Simulation summary

Ag₂Mg₂F₇ (space group Fd3̄m, no. 227) | DFT-r2SCAN | site moments (Ag) 0.34 μB
Sc₆TeO₁₂ (space group R3̄, no. 148) | DFT-r2SCAN | isochoric specific heat at 298 K 0.596 J/(g K)